{"compound": "Co diffusion along the coincidence interface of Cu(111) with N-terminated WC-type TaN(0001)", "system": "commensurate 4:3 interface supercell, rotated 30°, TaN strained -0.6%/-0.6%", "method": "DFT-r2SCAN", "remark": "this method missed its lab check; an idealized interface", "migration energy of the Co–vacancy pair on Cu sites along [-101] [eV]": 0.82, "migration energy of the Co–vacancy pair on Cu sites along [1-21] [eV]": 0.82}